Simulation summary

Compound	Case	Functional	Remark	Number of unpaired electrons outside 4f shells in charge state +4	Number of unpaired electrons outside 4f shells in charge state +3	Number of unpaired electrons outside 4f shells in charge state +2	Number of unpaired electrons outside 4f shells in charge state +1	Number of unpaired electrons outside 4f shells in charge state 0	Number of unpaired electrons outside 4f shells in charge state -1
cubic Dy2O3	substitutional Ru on the Dy site, site 8a, first coordination shell 6 × O, average site–O distance 2.28 Å	r2SCAN	the spin is unsure	1	2	3	2	1	0.0